Calculations on a metal with a share of the trapped electrons at an O vacancy (charge 0) in a-InGaZnO (In:Ga:Zn = 4:2:3) with DFT-r2SCAN (remark: such values missed their lab check; a learned potential made the glass; some sites may ionize in a larger cell) yield a mean absolute ⁷¹Ga NQCC (C_Q) across 11 sites where that atom is Ga of 17.6 MHz, a minimum magnitude of C_Q(⁷¹Ga) over 11 such Ga sites of 10.0 MHz, an upper end of the range of unsigned ⁷¹Ga quadrupole couplings C_Q at 11 such gallium sites of 25.4 MHz and a 1σ spread of the ⁷¹Ga NQCC (C_Q, absolute value) across 11 Ga-occupied sites of 6.0 MHz. With DFT-r2SCAN, we obtain for the nearest metal to an H on metal at an O vacancy holding one H (charge -1; with two electrons trapped on metals) in a-InGaZnO (In:Ga:Zn = 4:1:1) (remark: such values missed their lab check; a learned potential made the glass; most sites may ionize in a larger cell; some sites aren't minima in HSE06; most sites are probably less stable than at charge +1) a mean absolute ⁷¹Ga NQCC (C_Q) across 4 sites where that atom is Ga of 16.5 MHz, a minimum magnitude of C_Q(⁷¹Ga) over 4 such Ga sites of 8.5 MHz, an upper end of the range of unsigned ⁷¹Ga quadrupole couplings C_Q at 4 such gallium sites of 29.7 MHz and a 1σ spread of the ⁷¹Ga NQCC (C_Q, absolute value) across 4 Ga-occupied sites of 10.0 MHz.